First-principles data

According to r2SCAN, the fcc Ir(111) / Mo-terminated A15 Mo3Si(001) junction (listed from the bottom up, matched at 15:4 surface cells, strained by up to 1.1%, each crystal's close-packed rows turned from the last one's by 14°) (remark: an idealized interface) has a net charge per unit area of the bottom Ir from Bader analysis of -7.8 e/nm² and a net Bader charge per area of the upper Mo3Si of 7.8 e/nm².

At the r2SCAN level, the fcc Ir(111)/TaN(111)/fcc Ir(111) junction with 7 atomic layers of Ta-terminated rock-salt TaN (listed from the bottom up, matched at 4:3:4 surface cells, strained by up to 0.7%, each crystal's close-packed rows turned from the last one's by 30° then 30°, the two leads twinned) (remark: an idealized interface) shows a net charge per unit area of the bottom Ir from Bader analysis of -7.6 e/nm², a TaN net Bader charge per unit interface area of 15.2 e/nm² and an areal Bader charge density of the top Ir of -7.6 e/nm².

At the r2SCAN level, the interface between fcc Ir(111) and C49-type ZrSi2(001) (listed from the bottom up, matched at 17:4 surface cells, strained by up to 1.6%, each crystal's close-packed rows turned from the last one's by 11°) (remark: an idealized interface) shows a net charge per unit area of the bottom Ir from Bader analysis of -8.9 e/nm² and a net Bader charge per area of the upper ZrSi2 of 8.9 e/nm².